First-principles data

cubic TiMoNiAl (F-43m, No. 216) by optB88-vdW -> bulk modulus 163 GPa